| Compound | Symmetry | System | Theory | Result |
|---|---|---|---|---|
| monoclinic ordered Ge0.25Si0.75 | Cm | under uniaxial strain of +1% in the [100] direction, other dimensions fixed | GFN1-xTB (tight binding) | computed band gap 0.45 eV |
| trigonal Ga2H2Pb | P-3m1 | - | LAK | density of electronic states g(E) within roughly 0.2 eV on either side of the Fermi level 0.140 states/eV per atom |